Computed values

MACE-MPA-0 (machine-learned potential) predicts that ReTcB4 (C2/m) has a bulk modulus B0 of 297 GPa.
MACE-MPA-0 (machine-learned potential) gives Sc2PbSnO6 (R3) a bulk modulus B0 of 138 GPa.
EAM (force field) gives TaMoCo4 (F-43m) a bulk modulus B0 of 182 GPa.
GGA-PBEsol predicts that Al4PAs2Sb (R3m) has a bulk modulus B0 of 69 GPa.
GGA-PBEsol predicts that LiAg2In (Fm-3m) (on the lattice of LiAg2Ge) has a bulk modulus B0 of 123 GPa.
rigid-ion Morse (force field) predicts that Mg3Zn2O5 (R-3m) has a bulk modulus B0 of 177 GPa.
r²SCAN predicts that PbSnC2 (P3m1) has a bulk modulus B0 of 115 GPa.
PET-OMat-S (machine-learned potential) gives Li2Al (Cmcm) a bulk modulus B0 of 31 GPa.
CHGNet 0.3.0 (machine-learned potential) gives wurtzite InAs (P63mc) a bulk modulus B0 of 33 GPa. Experiment gives InAs (zincblende, F-43m) a bulk modulus of 58.1 GPa.
GFN1-xTB (tight binding) gives InGa2P3 (P3m1) a bulk modulus B0 of 71 GPa.
PET-OMAD-S (machine-learned potential) predicts that W5MoN6 (Pmm2) has a bulk modulus B0 of 354 GPa.
DFT-LDA gives YSc2InN4 (I-4m2) a bulk modulus B0 of 198 GPa.
MACE-MPA-0 (machine-learned potential) gives PdNi (C2/m) a bulk modulus B0 of 171 GPa.
GGA-PBE gives InGaAl2Sb4 (P-4m2) a bulk modulus B0 of 45 GPa.
MEAM (force field) predicts that Fe3Co2Ni (P2/m) has a bulk modulus B0 of 203 GPa.
GGA-PBEsol gives Li2InSn (Fm-3m) (at 2 gigapascals) a bulk modulus B0 of 48 GPa.
PET-OMat-S (machine-learned potential) predicts that Al4Ta3C6 (R-3m) has a bulk modulus B0 of 213 GPa.
GFN1-xTB (tight binding) gives In5P4As (R3m) a bulk modulus B0 of 64 GPa.
PBE+D3(BJ) predicts that 1T-SnS2 has a bulk modulus B0 of 36 GPa. As measured, it has a bulk modulus of 27.9 GPa.
GGA-PBE gives wurtzite GaAs a bulk modulus B0 of 62 GPa. Experiment gives GaAs (phase not stated) a bulk modulus of 75.5 GPa (298 K, cubic, from single-crystal elastic constants).
PET-OMat-S (machine-learned potential) predicts that Fe5Pd4Pt (P4/mmm) has a bulk modulus B0 of 149 GPa.
MACE-MPA-0 (machine-learned potential) predicts that WTa3O8 (Cmmm) (remark: doubtful: it relaxed to a cell whose proportions differ from the given one's by over 8%) has a bulk modulus B0 of 214 GPa.
PET-OMat-S (machine-learned potential) gives Sn2TeS (P4/mmm) a bulk modulus B0 of 46 GPa.
PET-MAD-S 1.6 (machine-learned potential) gives Ge9Si (R3m) a bulk modulus B0 of 64 GPa.